First-principles data

With transition-state theory on HSE06-D3(BJ)//r²SCAN+rVV10, we obtain for the reaction [C2H2N3]* + Hf(NMe2)4 → NMe2* + [C2H2N3]Hf(NMe2)3 (Hf(NMe2)4 = tetrakis(dimethylamido)hafnium) at a full inhibitor layer of 1,2,4-triazole (bound by triazole + OH* → C2H2N3* + H2O; 3.4 per nm²), less one molecule per cell, on amorphous SiO2 surface with an OH density of 4.1 nm⁻² (10 Pa gas pressure, 1.45 nm² cell) (remark: not checked against measurements; one patch of a glass that a learned potential made; the slab has a lower form; with estimated vibrations) a lg(r_net / s⁻¹) per site, competing pathways excluded, T = 150 °C of 1.3, a lg(r_net / s⁻¹) per site, competing pathways excluded, T = 250 °C of 0.0 and a lg(r_net / s⁻¹) per site, competing pathways excluded, T = 350 °C of -0.8.